DFT results

| Crystal | Space group | Method | Remark | Formation enthalpy [eV atom⁻¹] |
|---|---|---|---|---|
| Sn4AgIr | P4/mmm, No. 123 | hybrid DFT (HSE06) | doubtful: it includes the strain energy of another functional's geometry | -0.10 |